Q: What does PBEsol on HSE06 geometries give for oxygen-site carbon in corundum (Al$_{2}$O$_{3}$) (charge +1, spin 1/2, about C1 symmetry, nucleus: Al with 5 O at 1.81 to 2.06 Å, 2.41 Å from the atom with the most spin) (remark: this charge is never the stable one)?
A: The quadrupole coupling constant C$_{Q}$(²⁷Al) is 5.47 MHz and the Voronoi atomic spin population ρ is 0.040 electrons.